{"compound": "K1 Li1 S1", "space_group": "P4/nmm", "method": "PET-OMAD-S (machine-learned potential)", "remark": "without LO-TO splitting", "highest-frequency Γ mode without LO–TO splitting [cm^-1]": 399}